Simulation summary

Calculations on Ge₂Mn₂Sm (#139) with r²SCAN yield a mass density of 7.24 g/cm^3, an energy above the lowest-energy combination of other phases of -108 meV atom⁻¹ and a total density of states (TDOS) at E_F of 0.47 per eV per atom. With r²SCAN, we obtain for aluminum niobate (#12) a mass density of 4.94 g/cm^3, an energy above the lowest-energy combination of other phases of 67 meV atom⁻¹ and a cohesive energy (E_coh) of 6.59 eV atom⁻¹. Calculations on Na2Bi4O7 (C2/c) with r²SCAN yield a mass density of 6.60 g/cm^3, an energy above the lowest-energy combination of other phases of 0 meV atom⁻¹ and a cohesive energy (E_coh) of 3.80 eV atom⁻¹. Calculations on Pd₄Sr₂Zn₅ (#69) with r²SCAN yield a mass density of 7.18 g/cm^3, an energy above the lowest-energy combination of other phases of 26 meV atom⁻¹, a cohesive energy (E_coh) of 3.04 eV atom⁻¹ and a total density of states (TDOS) at E_F of 0.29 per eV per atom. Calculations on Li2AgSb (F-43m) with r²SCAN yield a mass density of 5.59 g/cm^3, an energy above the lowest-energy combination of other phases of -6 meV atom⁻¹ and a cohesive energy (E_coh) of 2.65 eV atom⁻¹. Calculations on Cd₃Ni₂Tm₂ (#65) with r²SCAN yield a mass density of 9.51 g/cm^3, an energy above the lowest-energy combination of other phases of -5 meV atom⁻¹ and a total density of states (TDOS) at E_F of 0.46 per eV per atom. With r²SCAN, we obtain for ordered In₀.₂₅Al₀.₇₅As (#215) a mass density of 4.26 g/cm^3, an energy above the lowest-energy combination of other phases of 11 meV atom⁻¹ and a cohesive energy (E_coh) of 3.64 eV atom⁻¹. Calculations on rock-salt BaTe (Fm-3m) with r²SCAN yield a mass density of 4.99 g/cm^3 and a cohesive energy (E_coh) of 4.27 eV atom⁻¹. Measurements on it find a density of 5.13 g/cm³ (298 K) and a cohesive energy of 707 kJ/mol (heats of formation). With r²SCAN, we obtain for Zr3AsTe3 (P63/m) a mass density of 5.94 g/cm^3, an energy above the lowest-energy combination of other phases of 4 meV atom⁻¹, a cohesive energy (E_coh) of 4.97 eV atom⁻¹ and a total density of states (TDOS) at E_F of 0.54 per eV per atom. With r2SCAN+rVV10, we obtain for As₂BaNa₄ (#166) a mass density of 3.38 g/cm^3, an energy above the lowest-energy combination of other phases of 18 meV atom⁻¹ and a cohesive energy (E_coh) of 2.60 eV atom⁻¹. Calculations on fcc aluminum with r²SCAN yield a mass density of 2.83 g/cm^3, an energy above the lowest-energy combination of other phases of 0 meV atom⁻¹, a cohesive energy (E_coh) of 3.60 eV atom⁻¹ and a total density of states (TDOS) at E_F of 0.37 per eV per atom. In the lab, it shows a density of 2.7 g/cm³ (fcc) and a cohesive energy of 75 kcal/mol (298 K). With r²SCAN, we obtain for niobium monoxide (#221) a mass density of 7.23 g/cm^3, an energy above the lowest-energy combination of other phases of -51 meV atom⁻¹, a cohesive energy (E_coh) of 6.85 eV atom⁻¹ and a total density of states (TDOS) at E_F of 0.35 per eV per atom. As measured, NbO (Pm-3m) has a density of 7.3 g/cm³ (cubic, theoretical density) and a cohesive energy of 7.3 eV per atom (heat of atomization of crystalline solid). Calculations on beta-Al₃Dy with r²SCAN yield a mass density of 5.31 g/cm^3, an energy above the lowest-energy combination of other phases of 8 meV atom⁻¹ and a total density of states (TDOS) at E_F of 0.27 per eV per atom. As measured, Al3Dy (phase not stated) has a density of 5.267 g/cm³ (X-ray density). With r²SCAN, we obtain for Au₇Pd₅ (#12) a mass density of 16.11 g/cm^3, an energy above the lowest-energy combination of other phases of 31 meV atom⁻¹, a cohesive energy (E_coh) of 3.78 eV atom⁻¹ and a total density of states (TDOS) at E_F of 0.36 per eV per atom. Calculations on BCrF₅ (#15) with r2SCAN+U yield a mass density of 2.73 g/cm^3 and an energy above the lowest-energy combination of other phases of -4 meV atom⁻¹. With r²SCAN, we obtain for lithium scandate (#141) a mass density of 3.44 g/cm^3, an energy above the lowest-energy combination of other phases of -67 meV atom⁻¹ and a cohesive energy (E_coh) of 6.07 eV atom⁻¹.